DFT results

formula & space group & functional & result \\
\hline
NaTlCaCl6 & P-31c, No. 163 & r2SCAN+rVV10 & m_h* (ab plane) 20 m_0; m*_h,∥c 2.1 m_0 \\
SrZn2N2 & P-3m1, No. 164 & r2SCAN & m_h* (ab plane) 0.62 m_0; m*_h,∥c 1.4 m_0 \\
C9H10N2S2 & P-1 & r2SCAN+rVV10 & hole effective mass along a direction 6° from [01−1] 0.85 m_0; hole effective mass m_h* at 8° from [100] 6.1 m_0 \\
Sr2Nb2O7 & Cmcm & r2SCAN & m*_h,∥c 1.3 m_0; hole eff. mass (a direction) 33 m_0; m*_h,b 41 m_0 \\
tetragonal antiperovskite Li2(OH)Cl & - & r2SCAN+rVV10 & m_h* (ab plane) 2.1 m_0; m*_h,∥c 1.9 m_0 \\
FeS & Cmme, No. 67 & r2SCAN+rVV10 & m*_h,b 1.2 m_0; hole eff. mass (a direction) 1.2 m_0; m*_h,∥c 45 m_0 \\
Ca3PuHf2N6 & C2/m, No. 12 & r2SCAN & hole effective mass along a direction 26° from [101] 0.24 m_0; m*_h,b 0.63 m_0; hole effective mass along a direction 15° from [10−1] 2.8 m_0 \\
KP5 & Pmc21, No. 26 & r2SCAN+rVV10 & hole eff. mass (a direction) 1.5 m_0; m*_h,∥c 2.3 m_0; m*_h,b 6.3 m_0 \\